Formula  Case  Method  Remark  E$_{th}$ for recoil ejection [eV]  Recoil threshold in units of the frozen-atom removal energy
Si(100)-(2×1), with one H on each dimer atom, then modified (added HF: 3.4 per nm²)  recoil ejection of SiF3 from the surface, kick along the outward normal to the group SiF3 as a whole, which has 1 Si-Si bond to the surface and whose Si lies 1.08 Å below the highest atom, 1.18 nm² cell at 0 K  r2SCAN molecular dynamics  this method missed its lab check on differences between elements' cohesive energies; the threshold for a recoil of one of its atoms alone could be quite different  4.65  1.45